DFT results

compound & symmetry & system & method & result & lab value \\
\hline
HfZr2Pd & Cmcm & - & GGA-PBEsol & mass per unit volume 9.63 g cm⁻³; total DOS at the Fermi energy 0.96 per eV per atom & - \\
monoclinic U2Mo2C3 & C2/m & - & GGA-PBEsol & mass per unit volume 12.67 g cm⁻³; decomposition energy (negative if stable) 65 meV per atom; total DOS at the Fermi energy 0.94 per eV per atom & - \\
Mg2MnAu3Sb3 & Imm2 & - & r²SCAN & mass per unit volume 8.71 g cm⁻³; decomposition energy (negative if stable) 13 meV per atom; cohesive energy (E_coh) 3.11 eV atom⁻¹; total DOS at the Fermi energy 0.11 per eV per atom & - \\
montroydite (HgO) & Pnma & - & r²SCAN+D4 & mass per unit volume 10.99 g cm⁻³; decomposition energy (negative if stable) -409 meV per atom & density 11.211 g/cm³ (montroydite, 298 K, X-ray cell volume) \\
rhombohedral Bi2CdI2 & R-3m & - & r²SCAN+D4 & mass per unit volume 6.82 g cm⁻³ & - \\
monoclinic Ca3Bi2Te6 & P2/m & - & r²SCAN+rVV10 & mass per unit volume 5.71 g cm⁻³; cohesive energy (E_coh) 3.59 eV atom⁻¹ & - \\
orthorhombic CrFeNi2B4 & Pmm2 & - & r²SCAN & mass per unit volume 6.92 g cm⁻³; decomposition energy (negative if stable) 29 meV per atom; cohesive energy (E_coh) 5.56 eV atom⁻¹; total DOS at the Fermi energy 0.33 per eV per atom & - \\
Li2TiMoO6 & R3 & - & r²SCAN+U & mass per unit volume 4.21 g cm⁻³ & - \\
rhombohedral MnHfO3 & R-3 & - & r²SCAN+U & mass per unit volume 7.66 g cm⁻³; decomposition energy (negative if stable) 31 meV per atom & - \\
tetragonal AgInS2 & P4_12_12 & - & r²SCAN & mass per unit volume 4.61 g cm⁻³; decomposition energy (negative if stable) 45 meV per atom; cohesive energy (E_coh) 3.33 eV atom⁻¹ & AgInS2 (chalcopyrite, I-42d): density 5 g/cm³ (X-ray) \\
GdMnNi4 & F-43m & - & r²SCAN & mass per unit volume 9.02 g cm⁻³; decomposition energy (negative if stable) 24 meV per atom; cohesive energy (E_coh) 4.60 eV atom⁻¹; total DOS at the Fermi energy 0.78 per eV per atom & - \\
tetragonal Sc6RuN4 & I4/mmm & - & r²SCAN & mass per unit volume 4.82 g cm⁻³; decomposition energy (negative if stable) -2 meV per atom; cohesive energy (E_coh) 6.24 eV atom⁻¹; total DOS at the Fermi energy 0.30 per eV per atom & - \\
orthorhombic TiAu3 & Pmmn & - & GGA-PBEsol & mass per unit volume 16.09 g cm⁻³; decomposition energy (negative if stable) 11 meV per atom; total DOS at the Fermi energy 0.65 per eV per atom & - \\
triclinic Mn15FeO32(NO2) & P1 & - & r²SCAN+U & mass per unit volume 4.35 g cm⁻³; decomposition energy (negative if stable) 22 meV per atom & - \\
triclinic SbAs7Cl20 & P1 & - & rev-vdW-DF2 & mass per unit volume 2.62 g cm⁻³; decomposition energy (negative if stable) 82 meV per atom & - \\
BaN2 & C2/c & - & r²SCAN & mass per unit volume 4.93 g cm⁻³; decomposition energy (negative if stable) -237 meV per atom; cohesive energy (E_coh) 4.54 eV atom⁻¹; total DOS at the Fermi energy 0.21 per eV per atom & - \\
triclinic BaLa7Y7HfO24 & P1 & - & r²SCAN & mass per unit volume 6.26 g cm⁻³; decomposition energy (negative if stable) 27 meV per atom; cohesive energy (E_coh) 7.06 eV atom⁻¹ & - \\
NaSnCl3 & R3c & - & r²SCAN+rVV10 & mass per unit volume 2.91 g cm⁻³; decomposition energy (negative if stable) 31 meV per atom; cohesive energy (E_coh) 3.27 eV atom⁻¹ & - \\
hexagonal ThNiSn & P6_3mc & - & r²SCAN & mass per unit volume 9.69 g cm⁻³; decomposition energy (negative if stable) 35 meV per atom; cohesive energy (E_coh) 5.32 eV atom⁻¹ & - \\
Tl3Pt2Ir3Te10 & C2/m & - & r²SCAN & mass per unit volume 8.68 g cm⁻³; cohesive energy (E_coh) 3.75 eV atom⁻¹ & - \\
BiZn(OH)Te2·3H2O & Cm & - & optB86b-vdW & mass per unit volume 4.47 g cm⁻³; decomposition energy (negative if stable) 49 meV per atom & - \\
monoclinic MoRe3O8 & P2 & - & GGA-PBEsol & mass per unit volume 10.43 g cm⁻³; decomposition energy (negative if stable) -8 meV per atom; total DOS at the Fermi energy 0.31 per eV per atom & - \\
orthorhombic Ag3Ge & Pmma & spin-paired calculation & r²SCAN & mass per unit volume 8.67 g cm⁻³; cohesive energy (E_coh) 3.02 eV atom⁻¹; total DOS at the Fermi energy 0.282 per eV per atom & - \\
K2N & Fmmm & - & optB86b-vdW & mass per unit volume 1.29 g cm⁻³; decomposition energy (negative if stable) 87 meV per atom; total DOS at the Fermi energy 0.63 per eV per atom & - \\